First-principles data

dissociative electron attachment to gas-phase Te(CF3) giving Te⁻ + CF3; PBE0-D3(BJ)//ωB97X-D3(BJ) (remark: not checked against measurements); thermochemical threshold energy at 0 K: 0.19 eV
gas-phase dissociative electron attachment e⁻ + GaH2(SiMe3) → GaH(SiMe3)⁻ + H; B2GP-PLYP-D3(BJ)//ωB97X-D3(BJ) (remark: not checked against measurements); thermochemical threshold energy at 0 K: 2.06 eV
gas-phase dissociative ionization e⁻ + Al(NMe2) → Al⁺ + NMe2 + 2 e⁻; B2GP-PLYP-D3(BJ)//ωB97X-D3(BJ) (remark: not checked against measurements); thermochemical threshold energy at 0 K: 9.66 eV
NH2⁻ + TeBr fragmentation channel in DEA to gaseous TeBr(NH2); PBE0-D3(BJ)//ωB97X-D3(BJ) (remark: not checked against measurements); thermochemical threshold energy at 0 K: 1.72 eV
the gas-phase dissociative electron attachment e⁻ + SiMe3(CH2Ph) → SiMe3⁻ + CH2Ph; PBE0-D3(BJ)//ωB97X-D3(BJ) (remark: not checked against measurements); thermochemical threshold energy at 0 K: 2.56 eV
EI fragmentation LaH + e⁻ → H⁺ + La + 2e⁻ in the gas phase; r²SCAN-D4//ωB97X-D3(BJ) (remark: not checked against measurements; includes a large, rough spin-orbit shift; an atom's spin-orbit lowering may be too small); thermochemical threshold energy at 0 K: 16.24 eV
electron-induced heterolytic cleavage SnBr4 → SnBr3⁺ + Br⁻ in the gas phase; CCSD(T)//ωB97X-D3(BJ) (remark: not checked against measurements); thermochemical threshold energy at 0 K: 7.93 eV
reaction SnHBr3(g) + e⁻ → SnBr3⁺(g) + H(g) + 2e⁻; PBE0-D3(BJ)//ωB97X-D3(BJ) (remark: not checked against measurements); thermochemical threshold energy at 0 K: 10.93 eV
the gas-phase dissociative electron attachment e⁻ + SiHCl3 → SiHCl2⁻ + Cl; r²SCAN-D4//ωB97X-D3(BJ) (remark: not checked against measurements); thermochemical threshold energy at 0 K: 2.47 eV
gas-phase dissociative electron attachment e⁻ + ZrCpH2 → ZrCpH⁻ + H; B2GP-PLYP-D3(BJ)//ωB97X-D3(BJ) (remark: not checked against measurements; a ground state's spin is unsure); thermochemical threshold energy at 0 K: 2.43 eV
electron-induced heterolytic cleavage SnFBr3 → SnFBr2⁺ + Br⁻ in the gas phase; PBE0-D3(BJ)//ωB97X-D3(BJ) (remark: not checked against measurements); thermochemical threshold energy at 0 K: 8.39 eV
electron-induced heterolytic cleavage SiF2ClBr → SiFClBr⁺ + F⁻ in the gas phase; CCSD(T)//ωB97X-D3(BJ) (remark: not checked against measurements); thermochemical threshold energy at 0 K: 11.41 eV
gas-phase dissociative ionization e⁻ + ZnMe(OAc) → Zn(OAc) + CH3⁺ + 2 e⁻; B2GP-PLYP-D3(BJ)//ωB97X-D3(BJ) (remark: not checked against measurements); thermochemical threshold energy at 0 K: 12.84 eV
gas-phase dissociative ionization e⁻ + WCp(CO)(NO) → W(CO)(NO)⁺ + Cp + 2 e⁻; PBE0-D3(BJ)//ωB97X-D3(BJ) (remark: not checked against measurements; the double hybrid and the other functionals disagree; a ground state's spin is unsure); thermochemical threshold energy at 0 K: 12.40 eV
gas-phase dissociative electron attachment e⁻ + SnEt4 → SnEt3⁻ + C2H5; r²SCAN-D4//ωB97X-D3(BJ) (remark: not checked against measurements); thermochemical threshold energy at 0 K: 0.87 eV
gas-phase dissociative ionization e⁻ + GeCl2(SMe2) → GeCl(SMe2) + Cl⁺ + 2 e⁻; r²SCAN-D4//ωB97X-D3(BJ) (remark: not checked against measurements); thermochemical threshold energy at 0 K: 17.03 eV
gas-phase dissociative ionization e⁻ + NiCpF → NiF + Cp⁺ + 2 e⁻; r²SCAN-D4//ωB97X-D3(BJ) (remark: not checked against measurements; an electronic state is unsure); thermochemical threshold energy at 0 K: 12.10 eV
ZrF3(NH3)⁻ formation by electron attachment to gas-phase ZrF4(NH3) with loss of a neutral fluorine atom; ωB97M-V//ωB97X-D3(BJ) (remark: not checked against measurements); thermochemical threshold energy at 0 K: 6.27 eV
the gas-phase dissociative electron attachment e⁻ + SnMe2 → SnMe⁻ + CH3; r²SCAN-D4//ωB97X-D3(BJ) (remark: not checked against measurements); thermochemical threshold energy at 0 K: 1.12 eV
gas-phase dissociative electron attachment e⁻ + Hacac → CH3CCHC(O)CH3 + OH⁻, parent molecule: acetylacetone (enol); B2GP-PLYP-D3(BJ)//ωB97X-D3(BJ) (remark: not checked against measurements); thermochemical threshold energy at 0 K: 3.37 eV
dissociative electron capture by TeI yielding Te⁻ + I in the gas phase; PBE0-D3(BJ)//ωB97X-D3(BJ) (remark: not checked against measurements); thermochemical threshold energy at 0 K: 0.01 eV
Se(NCO)⁻ formation by electron attachment to gas-phase SeCl(NCO) with loss of a neutral chlorine atom; r²SCAN-D4//ωB97X-D3(BJ) (remark: not checked against measurements); thermochemical threshold energy at 0 K: 0.07 eV
reaction SiCl(NCO)(g) + e⁻ → Si(NCO)⁺(g) + Cl(g) + 2e⁻; CCSD(T)//ωB97X-D3(BJ) (remark: not checked against measurements); thermochemical threshold energy at 0 K: 11.32 eV
gas-phase dissociative ionization e⁻ + NbCl4(SMe) → NbCl3(SMe)⁺ + Cl + 2 e⁻; PBE0-D3(BJ)//ωB97X-D3(BJ) (remark: not checked against measurements); thermochemical threshold energy at 0 K: 10.40 eV